Computed values

ordered Si$_{0.5}$Sn$_{0.5}$ (Cm), -3% strain applied along the [010] axis by PBEsol => density of states within about 0.2 eV of the Fermi level 0.125 states/eV per atom, energy relative to the unstrained cell 6.812 meV/atom, uniaxial stress, positive in tension -2.519 GPa